Crystal	System	Method	Remark	Result
gaseous Ir(PF3)	name: (trifluorophosphine)iridium	ωB97X-D3(BJ)	-	Hirshfeld charge on the Ir atom -0.03 e; Hirshfeld charge on the trifluorophosphine ligand 0.03 e; Hirshfeld spin population on the Ir atom 1.02; Hirshfeld spin population on the trifluorophosphine ligand -0.01
gaseous IrCp(chd)⁺	doublet, cation of: (1,3-cyclohexadiene)(cyclopentadienyl)iridium	ωB97X-D3(BJ)	-	Hirshfeld charge on the Ir atom 0.28 e; Hirshfeld charge on the cyclopentadienyl ligand 0.35 e; Hirshfeld charge on the 1,3-cyclohexadiene ligand 0.37 e; Hirshfeld spin population on the Ir atom 0.48; Hirshfeld spin population on the cyclopentadienyl ligand 0.21; Hirshfeld spin population on the 1,3-cyclohexadiene ligand 0.30
gaseous Ir(C5Me5)	name: (pentamethylcyclopentadienyl)iridium	ωB97X-D3(BJ)	a ground state's spin is unsure	Hirshfeld charge on the Ir atom -0.03 e; Hirshfeld charge on the pentamethylcyclopentadienyl ligand 0.03 e; Hirshfeld spin population on the Ir atom 1.60; Hirshfeld spin population on the pentamethylcyclopentadienyl ligand 0.40
gaseous IrO3	name: iridium trioxide	ωB97X-D3(BJ)	-	Hirshfeld charge on the Ir atom 0.64 e; least positive Hirshfeld charge on one O atom -0.22 e; most positive Hirshfeld charge on one O atom -0.20 e; Hirshfeld spin population on the Ir atom 0.36; lowest Hirshfeld spin population on one O atom -0.27; highest Hirshfeld spin population on one O atom 0.46
gaseous IrH(PF3)4⁺	doublet, cation of: hydridotetrakis(trifluorophosphine)iridium	ωB97X-D3(BJ)	-	Hirshfeld charge on the Ir atom -0.10 e; Hirshfeld charge on the H atom -0.01 e; least positive Hirshfeld charge on one trifluorophosphine ligand 0.25 e; most positive Hirshfeld charge on one trifluorophosphine ligand 0.29 e; Hirshfeld spin population on the Ir atom 0.61; Hirshfeld spin population on the H atom 0.01
gaseous IrO2(OH)⁻	doublet, anion of: hydroxodioxoiridium	ωB97X-D3(BJ)	-	Hirshfeld charge on the Ir atom 0.17 e; Hirshfeld charge on each lone O on the central Ir -0.45 e; Hirshfeld charge on the hydroxo ligand -0.26 e; Hirshfeld spin population on the Ir atom 0.55; Hirshfeld spin population on each lone O on the central Ir 0.23; Hirshfeld spin population on the hydroxo ligand -0.01
gaseous Ir(Me-amd)(cod)	name: (1,5-cyclooctadiene)(N,N'-dimethylacetamidinato)iridium	ωB97X-D3(BJ)	-	Hirshfeld charge on the Ir atom 0.19 e; Hirshfeld charge on the N,N'-dimethylacetamidinato ligand -0.06 e; Hirshfeld charge on the 1,5-cyclooctadiene ligand -0.13 e
gaseous IrCp(C2H4)2⁻	doublet, anion of: (cyclopentadienyl)bis(ethylene)iridium	ωB97X-D3(BJ)	the ion is at best metastable	Hirshfeld charge on the Ir atom 0.16 e; Hirshfeld charge on the cyclopentadienyl ligand -0.49 e; least positive Hirshfeld charge on one ethylene ligand -0.34 e; most positive Hirshfeld charge on one ethylene ligand -0.33 e; Hirshfeld spin population on the Ir atom 0.53; Hirshfeld spin population on the cyclopentadienyl ligand 0.28